Simulation summary

GaNi3Li4Ge2 (space group R3m, #160)
functional: derived from the RPA on formation and cohesion (on PBEsol's orbitals)
RPA formation energy per Li atom: -0.90 eV

Li2NiCu3Ge2 (space group P4/nmm)
functional: derived from the RPA on formation and cohesion (on PBEsol's orbitals)
RPA formation energy per Li atom: -0.93 eV

LiPd2Cu (space group P4/mmm)
functional: derived from the RPA on formation and cohesion (on PBEsol's orbitals)
RPA formation energy per Li atom: -1.20 eV